Calculations on PbVO3 in P21/m (FM ordering) with DFT-PBEsol yield a maximum spin magnetic moment on a single atom of 0.750 μ_B.
With AM05, we obtain for MnCu2SeO6 in R3 (using the MnCu2TeO6 cell parameters) a maximum spin magnetic moment on a single atom of 2.174 μ_B.
Calculations on NiTa2F12 in P-1 with MS-PBEl yield a maximum spin magnetic moment on a single atom of 1.778 μ_B.
Calculations on pyrite-type nickel(II) fluoride (↑↑↓↓) with PBEsol+SOC yield a maximum spin magnetic moment on a single atom of 1.608 μ_B, a magnitude of the largest atomic orbital magnetic moment of 0.166 μ_B and a ΔE with respect to the FM-start solution of -47.16 meV per Ni atom. Experiment gives NiF2 (rutile, P42/mnm) an ordered moment of 2 μB (for Ni).